Simulation summary

Task: estimate the r²SCAN+rVV10 result for a-Al0.64Si0.36O1.68 (remark: a learned potential made the glass).
Answer: density ρ 2.82 g cm⁻³

Task: estimate the r²SCAN+rVV10 result for a-Ti0.39Al0.37Hf0.24O1.81 (remark: a learned potential made the glass).
Answer: density ρ 5.162 g cm⁻³, E-modulus 141.080 GPa, avg. CN of cations 5.435, mean nearest-neighbour bond distance 1.951 Å and formation energy -3.363 eV atom⁻¹

Task: estimate the r²SCAN+rVV10 result for amorphous Zn67Ga26In7 oxide (remark: a learned potential made the glass).
Answer: density ρ 5.467 g cm⁻³, E-modulus 87.867 GPa, avg. CN of cations 4.282, mean nearest-neighbour bond distance 1.970 Å and formation energy -1.682 eV atom⁻¹

Q: What does r²SCAN+rVV10 give for amorphous Nb47Bi24La15Zn14 oxide (remark: a learned potential made the glass)?
A: The density ρ is 6.13 g cm⁻³.

Task: estimate the r²SCAN+rVV10 result for amorphous Ge10Se57S33 (remark: a learned potential made the glass).
Answer: density ρ 3.553 g cm⁻³, E-modulus 12.446 GPa, mean coordination number ⟨r⟩ 2.203, mean nearest-neighbour bond distance 2.280 Å and formation energy -0.002 eV atom⁻¹

Q: What does a learned potential give for a-Al0.54Si0.46O1.73?
A: The density ρ is 2.543 g cm⁻³, the number density is 75.770 atoms/nm³ and the cation coordination number (average) is 4.184.

Task: estimate the r²SCAN+rVV10 result for amorphous silicon aluminum oxynitride (Al/(Si+Al) = 0.09, N/(N+O) = 0.73) (remark: a learned potential made the glass).
Answer: density ρ 2.96 g cm⁻³

Task: estimate the r²SCAN+rVV10 result for a-Si0.13Te0.87 (remark: a learned potential made the glass).
Answer: density ρ 5.252 g cm⁻³, E-modulus 19.210 GPa, mean coordination number ⟨r⟩ 2.397, mean nearest-neighbour bond distance 2.711 Å and formation energy 0.083 eV atom⁻¹

Q: What does a learned potential give for amorphous silicon magnesium oxynitride (Mg/(Si+Mg) = 0.05, N/(N+O) = 0.15)?
A: The density ρ is 2.403 g cm⁻³, the number density is 72.230 atoms/nm³ and the cation coordination number (average) is 4.018.

Task: estimate the a learned potential result for amorphous Si49Y43Mg8 oxide.
Answer: density ρ 3.728 g cm⁻³, number density 74.778 atoms/nm³ and cation coordination number (average) 5.229

Q: What does r²SCAN+rVV10 give for amorphous hafnium zirconium aluminum barium oxynitride (Zr/(Hf+Zr+Al+Ba) = 0.26, Al/(Hf+Zr+Al+Ba) = 0.13, Ba/(Hf+Zr+Al+Ba) = 0.08, N/(N+O) = 0.28) (remark: a learned potential made the glass)?
A: The density ρ is 7.474 g cm⁻³, the E-modulus is 141.612 GPa, the avg. CN of cations is 5.960, the mean nearest-neighbour bond distance is 2.176 Å and the formation energy is -3.023 eV atom⁻¹.

Q: What does r²SCAN+rVV10 give for a-Ge0.39Se0.5S0.11 (remark: a learned potential made the glass)?
A: The density ρ is 4.212 g cm⁻³, the E-modulus is 22.414 GPa, the mean coordination number ⟨r⟩ is 2.747, the mean nearest-neighbour bond distance is 2.376 Å and the formation energy is -0.201 eV atom⁻¹.

Q: What does r²SCAN+rVV10 give for a-In0.18Ag0.14Te0.68 (remark: a learned potential made the glass)?
A: The density ρ is 6.251 g cm⁻³, the E-modulus is 28.781 GPa, the mean coordination number ⟨r⟩ is 3.523, the mean nearest-neighbour bond distance is 2.864 Å and the formation energy is -0.120 eV atom⁻¹.

Q: What does r²SCAN+rVV10 give for a-Sb0.22Te0.4Se0.38 (remark: a learned potential made the glass)?
A: The density ρ is 5.47 g cm⁻³.

Q: What does a learned potential give for a-Ge0.21S0.79?
A: The density ρ is 2.269 g cm⁻³, the number density is 33.672 atoms/nm³ and the average coordination is 2.426.

Q: What does r2SCAN give for amorphous Mg55W45 (remark: a learned potential made the glass)?
A: The density ρ is 8.208 g cm⁻³, the mean coordination number ⟨r⟩ is 12.34, the mean nearest-neighbour bond distance is 3.003 Å and the formation energy is 0.392 eV atom⁻¹.